DFT results

formula & symmetry & system & method & remark & result \\
\hline
HfZrTaSe6 & Cm & sheet, 1 layer & PBE+D3(BJ) & - & density of states within about 0.2 eV of the Fermi level 0.322 states/eV per atom \\
Zr$_{3}$CN$_{2}$ & Immm, No. 71 & - & PBE & - & density of states within about 0.2 eV of the Fermi level 0.286 states/eV per atom \\
ordered WGe$_{0.5}$Si$_{1.5}$ & Amm2, No. 38 & (010) surface, film 9.2 angstroms in thickness & r2SCAN & doubtful & density of states within about 0.2 eV of the Fermi level 0.426 states/eV per atom \\
CoCu$_{2}$ & I4/mmm, No. 139 & (100) surface, film 3.7 angstroms in thickness & PBE & - & density of states within about 0.2 eV of the Fermi level 0.645 states/eV per atom; spin polarisation near the Fermi level -49.94 %; largest spin moment on one atom 1.888 μB \\
ordered PdGe$_{0.5}$Si$_{0.5}$ & P2$_{1}$/m, No. 11 & (010) surface, film 3.5 angstroms in thickness & PBE & - & density of states within about 0.2 eV of the Fermi level 0.539 states/eV per atom \\
orthorhombic V2RuCoGe2 & Pmn21 & (100) slab, film thickness 5.7 Å & r2SCAN & - & density of states within about 0.2 eV of the Fermi level 0.894 states/eV per atom \\
TaIrSi2 & Pmn21 & - & LDA & - & density of states within about 0.2 eV of the Fermi level 0.398 states/eV per atom \\
Ti2CuAl & Pmmm & (110) surface, 6.9 Å film & WC & - & density of states within about 0.2 eV of the Fermi level 1.164 states/eV per atom \\
B2 NiAl & Pm-3m & (110) surface, 18.2 Å film & PBEsol & - & density of states within about 0.2 eV of the Fermi level 0.465 states/eV per atom \\
L10 PtZn & - & (110) surface, film 6.1 angstroms in thickness & revPBE & - & density of states within about 0.2 eV of the Fermi level 0.374 states/eV per atom \\
CuO & P4$_{2}$/mmc, No. 131 & (101) surface, film 10.3 angstroms in thickness & PBE & - & density of states within about 0.2 eV of the Fermi level 0.618 states/eV per atom \\
VPtNi & Imm2, No. 44 & (100) surface, film 6.6 angstroms in thickness & PBEsol & - & density of states within about 0.2 eV of the Fermi level 1.177 states/eV per atom \\